Simulation summary

HSE06 gives Ca₂MgFeO₆ [C2/m] a theoretical energy gap for one spin direction of 2.94 eV.

HSE06 gives FrPu2F8 [C2/m] a theoretical energy gap for one spin direction of 7.86 eV.